First-principles data

When V_O defect in amorphous In-Ga-Zn oxide, In/Ga/Zn = 1/4/1 (174-atom supercell, sample 4) is calculated with DD-PBE0 + transition-state theory with r2SCAN prefactors (remark: a learned potential made the glass; not checked against measurements), the log10 of the defect's diffusivity in cm²/s (at 100 °C, Fermi level at the conduction band minimum, with trapping at charge 0) is -35.3, the log10 of the defect's diffusivity in cm²/s (at 200 °C, Fermi level at the conduction band minimum, with trapping at charge 0) is -27.9, the log10 of the defect's diffusivity in cm²/s (at 300 °C, Fermi level at the conduction band minimum, with trapping at charge 0) is -23.0 and the log10 of the defect's diffusivity in cm²/s (at 400 °C, Fermi level at the conduction band minimum, with trapping at charge 0) is -19.6.

When a surface Ru atom (bonded to 6 Al and 4 Ru, and to Mo of the adsorbate; 0.2 Å below the adsorbate-free surface's top heavy atom) beside reacted MoF6 (split into F5Mo (on Al and Ru) and F (on Al and Ru)) on bare RuAl(110) (coverage 1.00 per nm²) is calculated with r2SCAN ΔSCF on r2SCAN+rVV10 geometries (remark: its lab check passed, but had no case like this; its calibration, in a metal, may not carry over; other products may be lower), the core-level Ru 3d5/2 binding energy (from the Fermi level, calibrated to one measured line) is 279.51 eV.

When intact adsorbed EtI on hydroxylated monoclinic HfO2(-111) surface (2.3 terminal OH/nm², 2.3 bridging OH/nm²) (surface coverage 0.76 nm⁻²) is calculated with r2SCAN on r2SCAN+rVV10 geometries, the shift of the vacuum level by the adsorbate (relative to the adsorbate-free surface) is -0.39 eV.

When an overlayer of Br atoms on C49-TiSi2(021) (Si termination, a < c < b) (slab cell with a surface area of 1.36 nm²) is calculated with rev-vdW-DF2 (remark: the surface itself rearranges; may be far too high, as forms that rebuild the surface were set aside), the work function (10.3 per nm²) is 5.13 eV and the mean Bader charge per adsorbate (10.3 per nm²) is -0.57 e.

When the gas-phase reaction Te(OiPr)2 → TeH(OiPr) + Me2CO is calculated with ωB97M-V//PBE0-D3(BJ) (remark: not checked against measurements), the activation enthalpy at 298 K (one step) is 182.8 kJ/mol, the Gibbs energy of activation at 298 K and 1 bar (one step) is 181 kJ/mol, the Gibbs energy of activation at 500 K and 1 bar (one step) is 180 kJ/mol and the Gibbs energy of activation at 700 K and 1 bar (one step) is 179 kJ/mol.

We ran r²SCAN on Sc_Al in wurtzite AlN (charge state 0) and found that its Bader charge of Al (one atom 4.9 Å from the defect's centre) is 2.40 e.

We ran PBE0-D3(BJ)//ωB97X-D3(BJ) on the gas-phase dissociation Cu(acac)(NCMe) → Cu(NCMe) + acac (NCMe: acetonitrile, acac: acetylacetonato) (remark: not checked against measurements) and found that its bond dissociation energy at 0 K is 4.08 eV.

When an O atom (in C4H15HfN2O3Si; bonded to Si and Hf; accepting an H bond from O) of the adsorbed product of the step Hf-O-H* + SiH(NMe2)3 → Hf-O-SiH(NMe2)2* + HNMe2 (earlier: HfCl4 binds at O-H and loses Cl as HCl, then H2O replaces the grafted group's Cl with OH, releasing HCl (three times)) on (101)-oriented α-cristobalite SiO2 with a single-silanol surface concentration of 4.9 × 10¹⁴ cm⁻² (surface coverage 0.61 nm⁻²) is calculated with r2SCAN ΔSCF on r2SCAN+rVV10 geometries (remark: its lab check passed, but had no case like this; the product may have lower forms), the core-level O 1s binding energy (from the vacuum level of the adsorbate-free surface, calibrated to one measured line) is 536.77 eV, the core-level O 1s binding-energy shift (relative to the substrate's own line) is -1.21 eV, the initial-state part of the O 1s shift (relative to the substrate's own line) is -0.61 eV and the final-state (screening) part of the O 1s shift (relative to the substrate's own line) is -0.60 eV.